| crystal | space group | method | remark | onset of direct absorption at 1 per μm [eV] | computed onset above band gap [eV] | onset of direct absorption at 10 per μm [eV] | direct absorption at 589 nm [per μm] | efficiency of an ideal solar cell 0.5 μm thick by direct absorption [%] |
|---|---|---|---|---|---|---|---|---|
| Ag$_{2}$NpBr$_{5}$ (silver neptunium bromide) | P1 | r²SCAN+rVV10 shifted to the HSE06 gap | - | 3.17 | 0.13 | 4.08 | 0.00 | 2.3 |
| Ca$_{2}$PdF$_{6}$ (calcium palladium fluoride) | P4$_{2}$/mnm | r²SCAN shifted to the HSE06 gap | - | 4.37 | 0.09 | 4.41 | 0.00 | 0.0 |
| Cl$_{2}$CoO$_{6}$Se$_{2}$Sr$_{2}$ | P2$_{1}$/c | r²SCAN+U shifted to the HSE06 gap | - | 5.10 | 0.29 | 5.98 | 0.00 | 0.0 |
| Li2CaCeF8 | I-4 | r²SCAN shifted to the HSE06 gap | - | 4.84 | 0.02 | 4.89 | 0.00 | 0.0 |
| K$_{3}$Y$_{2}$BiS$_{6}$ (potassium yttrium bismuth sulfide) | C2/m | r²SCAN+rVV10 shifted to the HSE06 gap | - | 3.89 | 0.32 | 4.07 | 0.00 | 0.1 |
| Ca4ErO(BO3)3 | Cm | r²SCAN shifted to the HSE06 gap | 4f levels left out | 6.93 | 0.67 | 7.65 | 0.00 | 0.0 |
| C7H7N3 | Pca21 | r²SCAN+rVV10 shifted to the HSE06 gap | - | 3.29 | 0.02 | 3.52 | 0.00 | 2.4 |
| Rb3LuV2O8 | P-3m1 | r²SCAN shifted to the HSE06 gap | - | 5.12 | 0.13 | 5.34 | 0.00 | 0.0 |
| Ca$_{10}$O$_{24}$P$_{6}$S | P$\bar{3}$ | r²SCAN shifted to the HSE06 gap | - | 5.85 | 0.65 | 5.96 | 0.00 | 0.0 |
| C$_{3}$LiN$_{3}$O$_{3}$Sr | C2/c | r²SCAN shifted to the HSE06 gap | - | 5.87 | 0.18 | 6.09 | 0.00 | 0.0 |
| ErCrO4(OH) | P21/c | r²SCAN shifted to the HSE06 gap | 4f levels left out | 4.00 | 0.14 | 4.10 | 0.00 | 0.0 |
| potassium tetrafluoroberyllate | Pnma | r²SCAN shifted to the HSE06 gap | - | 9.81 | 0.36 | 10.40 | 0.00 | 0.0 |
| FO$_{3}$TeY | P2$_{1}$/m | r²SCAN shifted to the HSE06 gap | - | 4.62 | 0.08 | 5.47 | 0.00 | 0.0 |
| KAgLaCl$_{5}$ (potassium silver lanthanum chloride) | C2/c | r²SCAN+rVV10 shifted to the HSE06 gap | - | 5.09 | 0.05 | 5.29 | 0.00 | 0.0 |
| KBiCu$_{2}$F$_{8}$ (potassium bismuth copper fluoride) | I422 | r²SCAN shifted to the HSE06 gap | - | 4.99 | 0.19 | 5.02 | 0.00 | 0.0 |
| CsLaCdS$_{3}$ (cesium lanthanum cadmium sulfide) | Cmcm | r²SCAN+rVV10 shifted to the HSE06 gap | - | 3.69 | 0.05 | 4.23 | 0.00 | 0.6 |
| KAgBiCl$_{5}$ (potassium silver bismuth chloride) | C2/c | r²SCAN shifted to the HSE06 gap + SOC | - | 3.01 | 0.03 | 3.37 | 0.00 | 4.3 |
| CsNaFe$_{2}$Br$_{8}$ (cesium sodium iron bromide) | P$\bar{1}$ | r²SCAN+U+rVV10 shifted to the HSE06 gap | - | 3.07 | 0.09 | 3.22 | 0.00 | 3.7 |
| AgCdGaF6 | P-31c | r²SCAN shifted to the HSE06 gap | - | 4.29 | 0.62 | 7.24 | 0.00 | 0.0 |
| iron(II) hydrazinium sulfate | P$\bar{1}$ | r²SCAN+U+rVV10 shifted to the HSE06 gap | - | 5.65 | 1.43 | 6.28 | 0.00 | 0.0 |
| sodium hexachlorohafnate | R$\bar{3}$ | r²SCAN+rVV10 shifted to the HSE06 gap | - | 5.61 | 0.09 | 5.75 | 0.00 | 0.0 |
| C$_{15}$H$_{10}$F$_{2}$N$_{2}$O$_{5}$ | Pc | r²SCAN+rVV10 shifted to the HSE06 gap | - | 3.10 | 0.11 | 3.86 | 0.00 | 2.4 |
| Tl$_{2}$ThU$_{3}$O$_{12}$ (thallium thorium uranium oxide) | R$\bar{3}$m | r²SCAN shifted to the HSE06 gap | - | 4.10 | 0.36 | 4.42 | 0.00 | 0.0 |
| ferrous pyrophosphate | P$\bar{1}$ | r²SCAN+U shifted to the HSE06 gap | - | 4.27 | 0.06 | 6.51 | 0.00 | 0.0 |